Computed values

Calculations on ZrHfSiGe [Pm] (on the lattice of HfTiSiGe) with PBEsol yield a mean distance to the nearest neighbour of 2.533 Å and a mean distance from the Zr site to its 7 nearest neighbours of 2.713 Å.